Computed values

According to a mean-field microkinetic model on r2SCAN+rVV10//rev-vdW-DF2 (worse than guessing on published processes), MoF5-then-Si3H8 thermal ALD of MoSi2 on Mo/Si-terminated tetragonal MoSi2 (110) (doses: 10 Pa for 2 s then 100 Pa for 10 s, with 5 s purges) (remark: this model missed its lab check; growth from the precursor alone may be false; some by-products' volatility is assumed; a dose's limit may be the assumed depth at some temperatures) has a lower limit of the ALD temperature window (scanned from 50 to 400 °C) of 150 °C and an ALD window upper limit (scan range 50–400 °C) of 400 °C.

At the rev-vdW-DF2 on r2SCAN+rVV10 geometries level, one Br guest atom on free-standing monolayer 1H-WSe2 with a top-and-bottom pair of V_Se (closest possible) (at the transition state for passing through) (remark: bonds of the sheet break open; new bonds form within the sheet; an electronic state is unsure) shows a total spin magnetic moment of 1 μ_B.

According to PBEsol ΔSCF on r2SCAN+rVV10 geometries, a surface Cu atom (bonded to 9 Cu, and to C of the adsorbate; level with the adsorbate-free surface's top heavy atom; one of 3 alike) beside the adsorbed product of the step Ni(CO)4 → Ni(CO)3* + CO* on pristine Cu(111) (coverage 1.14 per nm²) (remark: its lab check passed, but had no case like this; the product may have lower forms) has a Cu 2p3/2 binding energy (referenced to the Fermi level, calibrated to one measured line) of 933.02 eV and a XPS chemical shift of Cu 2p3/2 from the substrate component of 0.21 eV.

According to r2SCAN+rVV10//rev-vdW-DF2, the reaction Ir(C2H4)2Cp(g) + 5/6 chd(g) → Ir(s) + 25/18 C6H6(g) + 17/6 C2H4(g) (chd: 1,3-cyclohexadiene) (remark: this method missed its lab check, putting depositions too far uphill) has an electronic energy change of the reaction, ΔE of -0.59 eV, a Gibbs free energy change at 200 °C for gaseous reactants and products each at 1 bar of -2.46 eV, a Gibbs free energy change at 300 °C for gaseous reactants and products each at 1 bar of -2.82 eV and a Gibbs free energy change at 400 °C for gaseous reactants and products each at 1 bar of -3.18 eV.

At the r2SCAN+rVV10 with PBEsol's Born charges and ε∞ level, rutile-structured TiO2 with Y-for-Ti and Cl-for-O substitutions (1 and 1, respectively, per 16-f.u. supercell) (lowest arrangement found, stress-free, space group Cm, the ideal rutile cell's axes a ≤ b, single domain at 0 K and fixed strain) (remark: this method missed its lab check; the rutile cell can't hold a distortion that may lower it; the cell is polar, so this may be a frozen ferroelectric's response; undoped rutile TiO2 comes out much too soft) shows an ε_r along b between E = −1 and +1 MV/cm of 103, a field-induced polarization at 1 MV/cm along the b axis, for the stiffer field polarity of 8.90 μC/cm2, a dielectric energy density at 1 MV/cm applied in the less easily polarised sense of the b axis of 4.12 J/cm³, an electric-field-induced polarisation under 1 MV/cm in the more polarisable sense of the b axis of 9.14 μC/cm2 and an energy storage density at 1 MV/cm along b, in the softer direction of 4.26 J/cm³.

At the ωB97M-V/SMD//B3LYP-D4 with 12 explicit outer waters plus a DLPNO-CCSD(T) correction found without them level, the aqueous-phase conversion of [Pt(CH3N5)(OH)(H2O)2]⁺ to [Pt(CH2N5)(OH)(H2O)2] with release of H⁺ (ligand, in any protonation state: 5-aminotetrazolate) (remark: the same calculation in ωB97M-V/SMD missed its lab check; the method's mean absolute error on like measurements is 1.9 log units) shows an acidity constant pK_a at 25 °C of 2.7.

At the r2SCAN ΔSCF on r2SCAN+rVV10 geometries level, a C atom (in C10H9Ni; bonded to 2 C, and to 3 Mo of the surface) of reacted NiCp2 (split into C10H9Ni (on Mo) and H (on Mo)) on pristine Mo(110) (coverage 0.89 per nm²) (remark: its lab check passed, but had no case like this; other products may be lower) shows a C 1s binding energy (referenced to the Fermi level, calibrated to one measured line) of 283.61 eV.

At the HSE06 on r2SCAN geometries level, a Zn atom (bonded to 3 O and 1 H; to 3 O without the defect; 1.73 Å from the defect) at an O vacancy with one H 2.3 Å away (charge -1; as H on metal; the missing O was bonded to 1 In, 1 Ga and 1 Zn; the metals nearest to the vacant site are Ga at 1.6 Å, In at 1.8 Å, Zn at 2.6 Å, Zn at 2.9 Å and Ga at 3.4 Å) in amorphous mixed oxide of indium, gallium and zinc in the atomic proportions 2:1:1 (remark: such values missed their lab check; a learned potential made the glass; metals trap two of the electrons, and in HSE06 such forms are almost never as stable as charge +1) shows a zinc-67 quadrupolar coupling C_Q of -22.0 MHz.